When IClO4 (C2/c) is calculated with r²SCAN+D4, the ρ_calc is 3.26 g/cm3 and the decomposition energy (negative if stable) is 332 meV atom⁻¹.
When NaBa4Bi3O12 (Im-3m) is calculated with r²SCAN (remark: without LO-TO splitting), the highest optical phonon frequency at Γ is 681 cm⁻¹.
When AuSe6Cl2 (P-1) is calculated with r²SCAN, the transport spin polarization (negative if minority spins dominate) is 0.0 %, the smallest principal plasma frequency is 0.55 eV, the largest principal component of the r2SCAN plasma frequency tensor is 3.63 eV, the ρλ product is 49.2 10⁻¹⁶ Ω m², the (ρλ)_min (best transport axis) is 18.3 10⁻¹⁶ Ω m² and the resistivity scaling figure of merit ρ0 × λ (worst axis) is 537.4 10⁻¹⁶ Ω m².
When LuTa2B6 (P6/mmm) is calculated with r²SCAN, the net magnetization is 0.00 μB/atom.
We ran r²SCAN on PdPt7 (Fm-3m) and found that its V/N is 15.2 A^3/atom.
When TlBaScBr6 (P21) is calculated with r²SCAN+rVV10, the ρ_calc is 4.96 g/cm3 and the cohesive energy of the solid is 3.91 eV atom⁻¹.
We ran r²SCAN on Zr4Nb5WAl2 (Amm2) and found that its ω_log is 13.3 meV, its λL (clean limit, r2SCAN) is 101 nm, its coherence length ξ of the defect-free superconductor calculated with the r2SCAN functional is 5 nm, its spread of SC gap Δ(k) over the FS, r2SCAN is 48 % and its λ⟨ω²⟩ (r2SCAN) is 404 meV².
When Zr4NbZn3 (Im-3m) is calculated with r²SCAN, the net magnetization is 0.00 μB/atom.
When Tl4CaO3 (R-3m) is calculated with a calculation of effective masses (r²SCAN on HSE06's structure, without spin-orbit coupling), the average hole effective mass is 0.65 m₀, the m*_DOS,e is 1.31 m₀, the minimum directional electron effective mass is 0.19 m₀, the maximum directional electron effective mass is 40.09 m₀, the energy of the next band above the CBM at the same k-point, relative to the CBM is 0.95 eV and the DOS effective mass md* for holes is 2.83 m₀.
When XeCl2 (Ibam) is calculated with r²SCAN, the net magnetization is 0.00 μB/atom.
We ran HSE06 on chalcopyrite AgAlS2 and found that its calculated band-gap energy is 3.14 eV. Experiment gives AgAlS2 (I-42d) a band gap of 3.13 eV (chalcopyrite).
We ran r²SCAN+rVV10 on Y2Se2S (Cmcm) and found that its V/N is 24.4 A^3/atom.
When Ru3OsB8 (Pmm2) is calculated with LDA, the absorption length at 30.4 nm (TDDFT) is 23.6 nm, the absorption length at 58.4 nm (TDDFT) is 5.4 nm, the reflectivity at 30.4 nm (TDDFT) is 1.44 % and the reflectivity at 58.4 nm (TDDFT) is 32.9 %.
When Y3InN (Pm-3m) is calculated with PBEsol, the V/N is 21.6 A^3/atom.
We ran HSE06 with spin-orbit coupling on SbPoCl (P6_3mc) and found that its αR (VBM, HSE06) is 3.33 eV Å, its overall weight of one spin axis in the CB-edge spin texture with the HSE06 hybrid functional is 52 %, its Eg^dir − Eg (HSE06+SOC) is 0.01 eV, its HSE06 overall share of valence-band-edge spins along a single axis is 50 % and its ΔE_valley (VBM, HSE06) is 0.000 meV.
When CaY2Co2 (R-3m) is calculated with PBEsol, the ρ_calc is 4.38 g/cm3 and the density of states at the Fermi energy is 1.15 per eV per atom.